Simulation summary

Task: estimate the DFT-PBEsol result for Cu3Au-type PdCu3.
Answer: N(E) within ~0.4 eV of EF 0.398 states/eV per atom

Q: What does N12 give for O_i^0 in Fe7Pt3Ni2 (space group P2/m, no. 10) (24-site supercell)?
A: The N(E) within ~0.4 eV of EF is 0.966 states/eV per atom, the spin polarization around the Fermi energy is -26.03 %, the total spin moment ms of the cell is 41.33 μ_B and the maximum local spin moment is 2.596 μ_B.

Q: What does DFT-HSE06 give for V_In^0 (site 3 of 3) in In3AlN3As (space group Pm, no. 6) (32-site supercell)?
A: The N(E) within ~0.4 eV of EF is 0.132 states/eV per atom.

Task: estimate the optB86b-vdW result for SrMg5Y4 (space group P4/mmm).
Answer: N(E) within ~0.4 eV of EF 1.031 states/eV per atom

Task: estimate the DFT-PBEsol result for Mo substituting for Sb in Zr5Sb3S (space group P63/mcm) (1 in 12).
Answer: N(E) within ~0.4 eV of EF 0.596 states/eV per atom

Task: estimate the DFT-r2SCAN result for V_Ta^0 in TaRhZn2 (space group P4mm, no. 99) (32-site supercell).
Answer: N(E) within ~0.4 eV of EF 0.443 states/eV per atom

Q: What does DFT-r2SCAN give for a neutral Ga vacancy in SrGaSi (space group I41md) (30-atom cell)?
A: The N(E) within ~0.4 eV of EF is 0.387 states/eV per atom.

Task: estimate the r2SCAN+D3(BJ)+SOC result for H_i^0 in Nb2IrRh (space group P4/mmm, no. 123) (32-site supercell).
Answer: N(E) within ~0.4 eV of EF 0.761 states/eV per atom

Task: estimate the DFT-r2SCAN result for Nb3Mo (space group Fmmm, no. 69).
Answer: N(E) within ~0.4 eV of EF 1.055 states/eV per atom

Q: What does SCAN+rVV10 give for Pd2Bi (space group Cmc2_1, no. 36)?
A: The N(E) within ~0.4 eV of EF is 0.363 states/eV per atom.

Task: estimate the HSE06+D3(BJ) result for TaWS3Se (space group P1, no. 1).
Answer: N(E) within ~0.4 eV of EF 0.302 states/eV per atom

Q: What does DFT-PBEsol give for WNiAl2 (space group Fm-3m)?
A: The N(E) within ~0.4 eV of EF is 0.847 states/eV per atom.

Q: What does DFT-PBEsol give for S_i^0 in copper thiophosphate (space group P-43m, no. 215) (32-site supercell)?
A: The N(E) within ~0.4 eV of EF is 0.356 states/eV per atom.

Q: What does TM give for Mg4Ag3Ga (space group P4/mmm, no. 123)?
A: The N(E) within ~0.4 eV of EF is 0.311 states/eV per atom.

Q: What does BLYP give for A15 Ti3Ir (space group Pm-3n)?
A: The N(E) within ~0.4 eV of EF is 1.376 states/eV per atom.

Task: estimate the DFT-PBEsol result for Zr_Mo in vanadyl molybdate (space group P4/n, no. 85) (1 out of 4).
Answer: N(E) within ~0.4 eV of EF 0.214 states/eV per atom, total spin moment ms of the cell 0.000 μ_B and maximum local spin moment 0.000 μ_B

Q: What does DFT-r2SCAN give for Se_As^0 in Ba4AsSe2 (space group P2_1/m, no. 11) (28-site supercell)?
A: The N(E) within ~0.4 eV of EF is 0.581 states/eV per atom.

Q: What does r2SCAN+D3(BJ) give for a neutral Cu vacancy (6-fold site) in LaCu7O12 (space group Im-3) (40-atom cell)?
A: The N(E) within ~0.4 eV of EF is 0.400 states/eV per atom.

Q: What does DFT-HSE06 give for In_Sn in NiSnSb (space group R-3m, no. 166) (with 25% indium)?
A: The N(E) within ~0.4 eV of EF is 0.368 states/eV per atom.

Q: What does DFT (LDA) give for Hf_Cu^0 (site 3 of 5) in YHfCu10 (space group Pmmm, no. 47) (24-site supercell)?
A: The N(E) within ~0.4 eV of EF is 0.551 states/eV per atom.

Task: estimate the DFT-r2SCAN result for Ir_Rh in CaRhN (space group P4_2/mmc, no. 131) (1 out of 8).
Answer: N(E) within ~0.4 eV of EF 0.368 states/eV per atom

Task: estimate the DFT-PBEsol result for Mn_Pt^0 in ZrMnPt2 (space group P4/mmm, no. 123) (32-site supercell).
Answer: N(E) within ~0.4 eV of EF 0.636 states/eV per atom, spin polarization around the Fermi energy -63.88 %, total spin moment ms of the cell 25.88 μ_B and maximum local spin moment 3.078 μ_B

Q: What does OFR2 give for Cd substituting for Sb in Zr10AlSnSb4 (space group I422) (12.5% Cd)?
A: The N(E) within ~0.4 eV of EF is 0.767 states/eV per atom.

Task: estimate the DFT-r2SCAN result for Ga substituting for Sn in SnInO4 (space group I-4m2) (1 in 5).
Answer: N(E) within ~0.4 eV of EF 1.044 states/eV per atom

Task: estimate the DFT-r2SCAN result for Si_C (site 1 of 4) in Ta5Ti2C7 (space group R-3m, no. 166) (with 4.76% silicon).
Answer: N(E) within ~0.4 eV of EF 0.291 states/eV per atom

Task: estimate the DFT-r2SCAN result for Cu21SiGe2 (space group Immm, no. 71).
Answer: N(E) within ~0.4 eV of EF 0.271 states/eV per atom and mixing energy relative to Cu7Si and Cu7Ge in the Fm-3m structure -0.649 meV atom⁻¹

Task: estimate the HSE12s result for CaNiRuGe2 (space group I-4m2, no. 119).
Answer: N(E) within ~0.4 eV of EF 0.260 states/eV per atom

Task: estimate the DFT (LDA) result for rock-salt TaC (space group Fm-3m).
Answer: N(E) within ~0.4 eV of EF 0.317 states/eV per atom

Q: What does TASK give for V_Hg^0 in HgP2 (space group P-3m1, no. 164) (27-site supercell)?
A: The N(E) within ~0.4 eV of EF is 0.005 states/eV per atom.

Q: What does DFT-HSE06 give for In_Zn (next to 4 Al, 4 Ta and 4 Zn) in Ta2Zn3Al3 (space group Pmmm, no. 47) (1 out of 12)?
A: The N(E) within ~0.4 eV of EF is 0.277 states/eV per atom.

Task: estimate the DFT-r2SCAN result for LaPt2Au2 (space group Immm, no. 71).
Answer: N(E) within ~0.4 eV of EF 0.330 states/eV per atom, modulus of rigidity (Hill average) 17.32 GPa, Hill-averaged Young's modulus 49.77 GPa, highest phonon frequency at q = 0 for the cell used in the calculation 189.6 cm-1, Poisson's ratio (Voigt–Reuss–Hill average) 0.436 and speed of sound (longitudinal, polycrystalline) 3.202 km s⁻¹

Task: estimate the r2SCAN+rVV10 result for Ni_Co in FeCoSi (space group P-62m, no. 189) (1 out of 9).
Answer: N(E) within ~0.4 eV of EF 0.508 states/eV per atom, spin polarization around the Fermi energy -59.98 %, total spin moment ms of the cell 27.12 μ_B and maximum local spin moment 2.614 μ_B